{"formula": "lithium thiogallate", "sg": "Fdd2", "experimental value": "LiGaS2 (Pna21): density = 2.94 g/cm³ (calculated X-ray density)", "xc": "GGA-PBEsol", "theoretical density [g/cm^3]": 2.909, "⟨d_NN⟩ [Å]": 2.329}
{"formula": "Se3TeTiZr", "sg": "P21/m", "xc": "rev-vdW-DF2", "theoretical density [g/cm^3]": 5.712, "⟨d_NN⟩ [Å]": 2.660, "a-axis length [Å]": 6.392, "b lattice parameter [Å]": 3.681, "lattice constant c [Å]": 12.45, "lattice parameter β (conventional cell) [degrees]": 90.08}
{"formula": "Ba3Nb2O9Zr", "sg": "Cmmm", "xc": "r²SCAN", "theoretical density [g/cm^3]": 6.524, "⟨d_NN⟩ [Å]": 2.221, "a-axis length [Å]": 5.845, "b lattice parameter [Å]": 17.53, "lattice constant c [Å]": 4.139, "mean Nb-site bond distance (CN = 5) [Å]": 2.048}
{"formula": "CoS2Sb6", "sg": "P-62m", "xc": "LDA", "theoretical density [g/cm^3]": 7.159, "⟨d_NN⟩ [Å]": 2.808, "a-axis length [Å]": 7.830, "lattice constant c [Å]": 3.729, "mean S-site bond distance (CN = 9) [Å]": 3.088}
{"formula": "Ba2ZrSnO6", "sg": "P4/mmm", "xc": "GGA-PBEsol", "theoretical density [g/cm^3]": 6.682, "⟨d_NN⟩ [Å]": 2.243, "a-axis length [Å]": 4.175, "lattice constant c [Å]": 8.279, "mean Zr-site bond distance (CN = 4) [Å]": 2.087}
{"formula": "L10 FeNi", "sg": "P4/mmm", "experimental value": "a = 2.533, c = 3.582 Å (tetrataenite, tetraauricupride type, primitive tetragonal cell, Z=1); FeNi (tetrataenite, P4/mmm): density = 8.28 g/cm³", "xc": "GGA-PBEsol", "theoretical density [g/cm^3]": 8.812, "⟨d_NN⟩ [Å]": 2.476, "a-axis length [Å]": 2.476, "lattice constant c [Å]": 3.522, "mean Ni-site bond distance (CN = 12) [Å]": 2.481}
{"formula": "omega-phase niobium", "experimental value": "Nb (phase not stated): density = 8600 kg/m³ (100 K)", "xc": "r²SCAN", "theoretical density [g/cm^3]": 8.414, "⟨d_NN⟩ [Å]": 2.659, "a-axis length [Å]": 4.887, "lattice constant c [Å]": 2.659, "mean distance between the Nb site and its first-shell neighbors [Å]": 2.993}
{"formula": "4H-zinc sulfide", "experimental value": "a = 3.814, c = 12.46 Å (4H); ZnS (hexagonal, P63mc): density = 3980 kg/m³ (298 K)", "xc": "GGA-PBE", "theoretical density [g/cm^3]": 4.006, "⟨d_NN⟩ [Å]": 2.358, "a-axis length [Å]": 3.848, "lattice constant c [Å]": 12.60, "min. NN distance for Zn [Å]": 2.357}
{"formula": "HfNa2O4V", "sg": "P4/mmm", "xc": "GGA-PBEsol", "theoretical density [g/cm^3]": 6.877, "⟨d_NN⟩ [Å]": 2.113, "a-axis length [Å]": 4.404, "lattice constant c [Å]": 4.226, "mean Na-site bond distance (CN = 6) [Å]": 2.172}
{"formula": "KO6YZr2", "sg": "Amm2", "xc": "GGA-PBE", "theoretical density [g/cm^3]": 4.680, "⟨d_NN⟩ [Å]": 2.150, "a-axis length [Å]": 8.321, "b lattice parameter [Å]": 5.794, "lattice constant c [Å]": 5.982, "mean distance between the K site and its first-shell neighbors [Å]": 2.895}
{"formula": "Al2Ga3P2Sb3", "sg": "R3m", "xc": "GGA-PBE", "theoretical density [g/cm^3]": 4.398, "⟨d_NN⟩ [Å]": 2.516, "a-axis length [Å]": 4.190, "lattice constant c [Å]": 51.43, "mean P-site bond distance (CN = 4) [Å]": 2.482}
{"formula": "AsSb3STe5", "sg": "R3m", "xc": "PBE+D3(BJ)", "theoretical density [g/cm^3]": 6.394, "⟨d_NN⟩ [Å]": 2.915, "a-axis length [Å]": 4.151, "lattice constant c [Å]": 57.98, "mean As-site bond distance (CN = 6) [Å]": 2.911}